ωB97M-V//r2SCAN+rVV10 run on gaseous GaF2(NMe2) (remark: only r2SCAN+rVV10 has a lab check's verdict) finished: dimerisation energy per dimer, negative if bound = -2.64 eV